First-principles data

Q: What does MACE-MPA-0 (machine-learned potential) give for HfSnSi2O8 (space group No. 47)?
A: The lowest ω_opt(Γ) (< 0 if imaginary) is -247.9 1/cm.